Computed values

[r²SCAN on r²SCAN+rVV10 geometries] hydroxylated (-111) surface of monoclinic HfO2 with 2.3 terminal and 2.3 bridging OH groups per nm², surface Hf atom (bonded to 6 O, and to O of the adsorbate; 1.6 Å below the adsorbate-free surface's top heavy atom) beside intact adsorbed SiMe3(OMe), at a coverage of 0.76/nm² (remark: at best metastable, as a reacted form is lower): ground-state partial charge on Hf from Bader analysis = 2.68 e, Bader charge of Hf with the core hole (hole charge included) = 2.82 e